DFT results

Q: What does DFT (PBE) give for YAlO3 (R-3c)?
A: The ΔE relative to Pm-3m is -107.5 meV/atom.

Task: estimate the DFT (PBE) result for cubic PbTiO3 (Pm-3m) (started as Pmmm) (remark: doubtful: it includes the strain energy of another functional's geometry).
Answer: ΔE relative to Pm-3m -0.05 meV/atom